DFT results

DFT (r2SCAN) run on MnCo10Ga4Al5 (I4/m) (remark: the magnetic order is undecided) finished: magnetic moment per atom = 0.29 μB per atom
r2SCAN+rVV10 run on alpha-quartz-type GaAsO4 (P3_121), (01-12) surface plane finished: semilocal IP = 9.10 eV, CBM depth below vacuum (semi-local functional) = 5.00 eV
DFT (r2SCAN) run on monoclinic Ag2 Cs1 Pd1 Rb1 Te3 (P2_1/m) finished: magnetic moment per atom = 0.00 μB per atom
DFT (r2SCAN) run on rhombohedral Ba7 Eu1 O24 Ti6 Zr2 (R3m) finished: crystallographic density Dx = 6.11 g/cm^3, decomposition energy ΔEd (compound minus competing phases) = 10 meV atom⁻¹, atomization energy per atom = 6.55 eV atom⁻¹
LDA against the same mixture relaxed again run on Ni2ZrSb (P63/mmc), compare: mixture finished: ΔE_LDA vs. competing-phase mixture = -9 meV atom⁻¹
DFT (r2SCAN) run on tetragonal Ge3 Ru1 Sr1 (I4mm) finished: magnetic moment per atom = 0.00 μB per atom
DFT (r2SCAN) run on orthorhombic Cu2 Li2 Se1 Si1 Te3 (Pnma) finished: V/N = 23.6 Å³/atom
r2SCAN+rVV10 run on BaSe2 (C2/c) finished: average surface energy γ_avg of the Wulff particle = 0.42 J/m², proportion of the equilibrium particle surface occupied by the dominant facet type = 55 %, flatness of the minimum-surface-energy crystal shape = 1.24, elongation of the Wulff shape = 1.04, degree of sphericity of the equilibrium crystal habit = 0.84, nanoparticle formation energy (size 5 nm) = -1.508 eV atom⁻¹
DFT (r2SCAN) run on trigonal I6 Pb2 Ru1 (P-31m) finished: V/N = 41.9 Å³/atom
PBEsol against the same mixture relaxed again run on KMnO4 (Pnma), compare: mixture finished: formation energy with respect to competing phases (PBEsol) = -194 meV atom⁻¹
DFT (r2SCAN) run on monoclinic C2 Hf3 N3 Ti3 (Cm), (131) surface plane finished: E_surf = 1.85 J/m²
DFT (r2SCAN) run on tetragonal Al1 N2 Ti1 (P4/mmm), (001) surface plane finished: E_surf = 1.45 J/m²
r2SCAN+rVV10 run on rhombohedral Ba1 La3 Sb1 Te3 (R3m) finished: shear elastic modulus = 27 GPa, Young's modulus (Y) = 70 GPa
DFT (r2SCAN) run on trigonal Cu3 Li1 O8 P4 Y8 (P-3m1) finished: K0 = 124 GPa
r2SCAN+U run on tetragonal Ca3 Cr1 O5 (P4/nmm) finished: shear elastic modulus = 43 GPa, Young's modulus (Y) = 113 GPa
DFT (r2SCAN) run on hexagonal Li1 Mo1 N2 (P6_3/mmc) (remark: the magnetic order is undecided) finished: maximum magnetic moment on an individual atom = 0.12 Bohr magnetons, Js = 0.09 T, abs(P(EF)) = 36 %, energy of the lowest non-ferromagnetic order relative to the ferromagnetic state = 0.0 meV per magnetic atom
vdW-DF-cx run on GeS2-II finished: magnetic moment per atom = 0.00 μB per atom
DFT (r2SCAN) run on orthorhombic Al1 O6 Pd2 (Pbcn) finished: crystallographic density Dx = 6.28 g/cm^3, decomposition energy ΔEd (compound minus competing phases) = 80 meV atom⁻¹, atomization energy per atom = 4.34 eV atom⁻¹, electronic DOS g(EF) = 0.26 per eV per atom
revTPSS run on cubic Bi1 Nb6 Te1 (Pm-3) finished: enthalpy of formation = -0.18 eV atom⁻¹
DFT (r2SCAN) run on monoclinic Bi1 O6 Sc1 Sr2 (P2_1/c) finished: ε_elec from r2SCAN = 4.42
DFT (r2SCAN) run on hexagonal Ga1 Mo2 N1 (P6_3/mmc), (10-10) surface plane finished: WF = 4.63 eV
DFT (r2SCAN) run on orthorhombic B4 Hf3 Si1 (Pmmm) finished: magnetic moment per atom = 0.00 μB per atom
hybrid DFT (HSE06) run on monoclinic Li1 N4 Sc1 Ti2 (C2/m) finished: theoretical direct gap Eg^dir = 0.63 eV, crystallographic density Dx = 4.31 g/cm^3, decomposition energy ΔEd (compound minus competing phases) = 20 meV atom⁻¹
DFT-PBEsol run on triclinic K2 S3 Sn1 (P-1) finished: average surface energy γ_avg of the Wulff particle = 0.16 J/m², proportion of the equilibrium particle surface occupied by the dominant facet type = 19 %, flatness of the minimum-surface-energy crystal shape = 1.34, elongation of the Wulff shape = 1.31, degree of sphericity of the equilibrium crystal habit = 0.87, nanoparticle formation energy (size 5 nm) = -0.886 eV atom⁻¹